First-principles data

monoclinic BaSF [C2/m] | HSE | separation of the closest pair of atoms 2.095 Å
tetragonal potassium sodium chromium oxide KNa2CrO4(100) surface [I-42m], t_film = 11.5 Å | HISS | magnetic moment per atom 0.12 μ_B/atom
monoclinic Cd7ZnSe5Te3 [Pm], P_Se center (site 2 of 5), 1 in every 10 substituted | r2SCAN+rVV10 (remark: doubtful: the moment doesn't fit the electron count, so bands are partly filled on this k-mesh) | calculated largest spacing between adjacent energy levels near the Fermi level 0.713 eV | calculated energy gap between occupied and unoccupied states 0.000 eV
orthorhombic NaHCN2 [Pbcm], Ga_C center, 1 in every 8 substituted | CAM-B3LYP | calculated largest spacing between adjacent energy levels near the Fermi level 5.509 eV | calculated energy gap between occupied and unoccupied states 5.509 eV | total spin magnetic moment of the cell 1 μ_B | highest spin magnetic moment among all atomic sites 0.635 μ_B
monoclinic Ni-Cu-Ag-Al compound Ni2Cu3Ag3Al2 [Pm] | WC | magnetic moment per atom 0.04 μ_B/atom
orthorhombic Ba2CdAsBi(100) surface [Cmc21], t_film = 4.7 Å | HSE | EA 1.46 eV
hexagonal niobium cobalt germanide NbCoGe(11-20) surface [P63mc], t_film = 4.0 Å | GGA-PBEsol | work function Φ 4.58 eV
rhombohedral cesium indium bromide CsInBr3(10-10) surface [R-3], t_film = 4.7 Å | HSE | calculated Eg (direct) 2.670 eV
Hg2Zn4S2TeSe3 [Cm] | MACE-MPA-0 (machine-learned potential) | mean atomic volume 25.6 Å³ per atom
La2TeS2 [Fddd] | GGA-PBEsol | ΔHf -1.91 eV/atom
normal spinel Mg2SnO4 | rigid-ion Morse (force field) | shear modulus (VRH average) 49.04 GPa | E_Hill 132.5 GPa | elastic stiffness c11 173.5 GPa | elastic stiffness c12 135.9 GPa | elastic stiffness c44 91.14 GPa | Poisson's ratio from the Hill-averaged bulk and shear moduli 0.351
rhombohedral ordered Si0.5Ge0.5 [R3], Mg_Si center (site 3 of 4), 1 in every 24 substituted | HSE | calculated largest spacing between adjacent energy levels near the Fermi level 0.594 eV | calculated energy gap between occupied and unoccupied states 0.000 eV; vs experiment: Si0.5Ge0.5 (alloy, amorphous): optical gap = 1.43 eV (film, hydrogenated a-Si,Ge:H, about 50 at.% Ge, magnetron sputtered, Tauc plot)
cubic Hf-Pt-Ni compound HfPtNi4 [F-43m], V_Hf⁰ center, 24 atoms per supercell, pure elements as reference | r²SCAN | formation enthalpy 6.20 eV
Nb5Si3 [Fmmm], Bi substituting for Si (site 3 of 3), 1 in 12 | PET-OMAD-S (machine-learned potential) | substitution energy 3.85 eV
Sc2VC2 [C2/c], (010) surface, 4.8 Å film | GGA-PBEsol | work function Φ 2.89 eV
tetragonal Y-Ru-Au compound Y3Ru2Au [P4/mmm] | HSE | N(E) within ~0.4 eV of EF 0.410 states/eV per atom